Calculated properties

SrCd₃In₆O₁₂Te (R3m)
functional: r2SCAN+D3(BJ)-ATM
remark: doubtful: it includes the strain energy of another functional's geometry
energy of mixing from Sr4In6O12Te and Cd4In6O12Te in the I-43m structure: 1.478 meV/atom

In₃AlSe₆ (R3)
functional: r2SCAN
remark: without LO-TO splitting
top optical phonon: 254 cm-1

RbNbF₃ (Pm3̄m)
functional: PBEsol
remark: doubtful: the cells may be in different spin or electronic states, so their differences needn't come from the stated change
energy of formation: -2.08 eV/atom

MgSnN₂ (magnesium tin nitride) (R3m)
functional: PBEsol
elastic constant C44: 43.83 GPa
Poisson's ratio (Hill average): 0.302
longitudinal speed of sound in a polycrystal: 6.223 km/s
transverse speed of sound in a polycrystal: 3.312 km/s
elastic Debye temperature: 456.3 K

Ba₂Cd₃AgGe₄ (C222)
functional: PET-MAD-S 1.6 (machine-learned potential)
shear modulus (Hill average): 29.41 GPa
Young's modulus (Hill average): 74.09 GPa
Poisson's ratio (Hill average): 0.259
longitudinal speed of sound in a polycrystal: 3.626 km/s
transverse speed of sound in a polycrystal: 2.067 km/s
elastic Debye temperature: 235.9 K

LaNiO₂ (P4/mmm), -0.8% biaxial strain in the (001) plane
functional: r2SCAN
remark: doubtful
lowest optical phonon at the zone centre (negative if imaginary): 87.53 cm⁻¹

InGaAl₃N₅ (R3m), -1.5% biaxial strain in the (0001) plane
functional: HSE06
calculated smallest direct gap: 2.362 eV

AgBSnO₄ (I4̄)
functional: DSH
calculated band gap: 3.94 eV

Ta₈Co₃C (P422)
functional: PBEsol
density of states within about 0.4 eV of the Fermi level: 0.831 states/eV per atom
shear modulus (Hill average): 105.7 GPa
Young's modulus (Hill average): 277.9 GPa
elastic constant C11: 394.4 GPa
elastic constant C12: 204.0 GPa
elastic constant C13: 161.0 GPa

GdPdSb (F4̄3m)
functional: HSE06
net moment: 2.33 μB/atom

B2 rhodium aluminide (Pm3̄m)
functional: HISS
calculated band gap: 0.00 eV

B₃N₂P (I4̄m2), +4.5% uniaxial strain along [100], other dimensions held
functional: GFN1-xTB (tight binding)
lowest optical phonon at the zone centre (negative if imaginary): 322.7 cm⁻¹